Computed values

According to r2SCAN+D4, AsF5 (space group I4/m, #87) (-0.8% biaxial strain in the (001) plane) has a calculated smallest direct gap of 5.311 eV.

According to GGA-PBE, HfZr2SnS8 (space group C2/m) (+1.5% biaxial strain in the (001) plane) has a volume of 24.6 Å³/atom.

According to LDA (VWN), Ni5Zr (space group F-43m, #216) has a density of states within about 0.2 eV of the Fermi level of 1.096 states/eV per atom.

At the GGA-PBEsol level, HfZrSe4 (space group I-4m2) (+0.75% biaxial strain in the (001) plane) shows a volume of 25.5 Å³/atom.